Calculated properties

SnIrTe (P21/c) | G0W0 from r2SCAN (with r2SCAN's spin-orbit coupling added) | calculated minimum direct band gap (G0W0+SOC) 1.11 eV | calculated G0W0+SOC direct–fundamental gap difference 0.28 eV
Fe2O3 (C2/m) | DFT (r2SCAN) | bulk elastic modulus 75 GPa; vs experimental value: Fe2O3 (corundum, R-3c): bulk modulus = 206.6 GPa
Ni6GeSi (P4/mmm), (112) surface | RPBE | adsorption energy of atomic oxygen at the GGA-RPBE level 0.14 eV | DFT-RPBE CO adsorption energy -1.80 eV | difference in adsorption energy (O minus CO) calculated with the RPBE functional 1.94 eV
MgV₂O₆·2H₂O(3 1 0) slab (C2/m, no. 12) | r2SCAN+rVV10 (remark: perhaps lowered by a distortion) | γ_surf 0.5 J m⁻²
double perovskite La₂MgSnO₆ | hybrid DFT (HSE06) | calculated band-gap energy 5.9 eV
Hf3Hg2N2 (R-3m) | DFT (r2SCAN) | crystal density 14.52 g/cm³ | formation energy with respect to competing phases 72 meV per atom | E_coh 5.32 eV atom⁻¹ | density of states at the Fermi level 0.41 per eV per atom
OsAl (Pm-3m) | DFT (r2SCAN) | rms electron velocity at the Fermi level 7.81 10⁵ m/s | a-axis plasma frequency 8.60 eV | intraband plasma frequency for b-axis polarisation 8.60 eV | ω_p (E ∥ c) 8.60 eV
Li₂GeSe₃ (Cc, no. 9) | the study of doping limits (r2SCAN+rVV10, against HSE06's band edges) | E_CBM − E_pin for n-type doping 0.41 eV
Mg₆Ti₉N₁₆ (P2/m, no. 10), Cuᵢ | DFT (r2SCAN) | volume change on inserting one Cu atom -1.0 Å^3 | change in total magnetization of the cell upon insertion of one Cu atom 0.00 μB
Ba₆Bi₃O₂ (I4/mmm, no. 139) | r2SCAN+rVV10 | mean atomic volume 36 Å³/atom
Y₂ScN₃ (P3̄m1, no. 164), Sn_Y | a hydrogen-like model (on r2SCAN's band mass) (remark: a hydrogen-like estimate) | ionisation energy of the defect's deepest level with respect to the nearer band edge (HSE06) 0.00 eV | HSE06 depth of the Sn donor level below the CBM 0.00 eV
InTaO₂ (P6₃/mmc, no. 194) | r2SCAN+rVV10 (remark: with most of the surface rearranged) | average surface energy of the equilibrium crystal shape 1.10 J m⁻² | percentage area of the main crystallographic form in the equilibrium habit 36 % | flatness of the minimum-surface-energy crystal shape 1.57 | equilibrium crystal shape (ECS) elongation 1 | degree of sphericity of the equilibrium crystal habit 0.92 | ΔE_f (5 nm particle) -1.959 eV atom⁻¹
Rb₂Ge₂SiO₇ (P2₁, no. 4) | r2SCAN+rVV10 | mean atomic volume 16 Å³/atom
Ce4NiSb4 (I-42m) | DFT (LDA) | mean atomic volume 27 Å³/atom
Cs₃Li₂CuSeS₂ (Pmmn, no. 59) | rev-vdW-DF2 | total magnetic moment per atom 0.0 μ_B/atom
MgAl₂GeN₄ (Cmmm, no. 65) | HSEsol | calculated band-gap energy 4.4 eV